compound  system  theory  remark  adsorbate-induced VL shift vs. the surface before adsorption [eV]
β-Si3N4(10-10) with 4.5 NH2 and 4.5 NH per nm²  adsorbed product of the step N-H* + SiMe3(NMe2) → N-SiMe3* + HNMe2, coverage 0.76 per nm²  r2SCAN on r2SCAN+rVV10 geometries  the product may have lower forms  0.00
amorphous Al₂O₃ with 7.2 F atoms/nm²  intact adsorbed NF3, θ = 0.90 nm⁻²  r2SCAN on r2SCAN+rVV10 geometries  one small patch, and a learned potential made the glass; the surface is metastable, as it has a lower form; partly dissociated, with a bond stretched by over 18%; at best metastable, as a reacted form is lower  -0.66
non-crystalline SiO₂ carrying 4.1 OH per nm² of surface  adsorbed product of the step O-H* + SiH(NMe2)3 → O-SiH(NMe2)2* + HNMe2, θ = 0.69 nm⁻²  r2SCAN on r2SCAN+rVV10 geometries  one small patch, and a learned potential made the glass; the surface is metastable, as it has a lower form; the product may have lower forms  -0.39
Si(100)-(2×1) with two H atoms per dimer, one at each end  reacted XeF2 (split into Xe (with no bond to the surface) and 2 × F (on Si)), θ = 0.85 nm⁻²  r2SCAN on r2SCAN+rVV10 geometries  other products may be lower  0.22
bare (1̄11) surface of monoclinic HfO₂  intact adsorbed MoO2Cl2, θ = 0.76 nm⁻²  r2SCAN on r2SCAN+rVV10 geometries  -  0.70
hydroxylated wz-ZnO(0001) (5.6 μ-OH nm⁻²)  adsorbed product of the step O-ZnEt* + O3 → O-Zn(OOOEt)* (earlier: ZnEt2 binds at O-H and loses Et as C2H6), θ = 0.92 nm⁻²  r2SCAN on r2SCAN+rVV10 geometries  the slab has an unscreened polarization field; the product may have lower forms  1.55
bare amorphous InGaZnO4  reacted SiH2Cl2 (split into ClH2Si (on O and Zn) and Cl (on Ga)), coverage 0.86 per nm²  r2SCAN on r2SCAN+rVV10 geometries  one small patch, and a learned potential made the glass; other products may be lower  -0.37
clean β-Ga₂O₃(010) slab  adsorbed product of the step SiMe3(NMe2) → SiMe3* + NMe2*, θ = 0.73 nm⁻²  r2SCAN on r2SCAN+rVV10 geometries  the surface is metastable, as it has a lower form; the product may have lower forms  -1.08
bare monoclinic ZrO2(-111)  reacted HF (split into F (on Zr) and H (on O)), coverage 0.75 per nm²  r2SCAN on r2SCAN+rVV10 geometries  other products may be lower  -0.11
NH₂/NH₃-terminated AlN(0001) (3:1, one adsorbate on each top Al atom)  reacted acetic acid (split into C2H3O2 (with no bond to the surface) and H (on N)), θ = 1.00 nm⁻²  r2SCAN on r2SCAN+rVV10 geometries  the slab has an unscreened polarization field; other products may be lower  0.85
dimerized (100) surface of Si₀.₅Ge₀.₅ with (2×1) periodicity and one hydrogen atom adsorbed on each dimer atom  reacted MeCHO (turned into C2H5O (with H from the slab, on Si)), θ = 0.82 nm⁻²  r2SCAN on r2SCAN+rVV10 geometries  one random arrangement of the alloy; other products may be lower  -0.09